First-principles data

| crystal | space group | system | method | κ_lat,c (300 K, BTE, PBEsol) [W/(m K)] |
|---|---|---|---|---|
| AgMgInTe3 | #8 | temperature: 300 | PBEsol | 1.81 |